Calculated properties

r²SCAN ΔSCF gives a Ti–vacancy defect pair (Ti_Si–Vac_N) in beta-silicon nitride (charge +3, on the N site with 3 Si at 1.73 Å, atom: Ti with 4 N at 1.85 to 2.27 Å, part of the defect) (remark: such values missed their lab check, which had only other elements) an initial-state contribution to the Ti 2p core-level shift relative to substitutional Ti on the Si site in charge state 0 of 2.20 eV.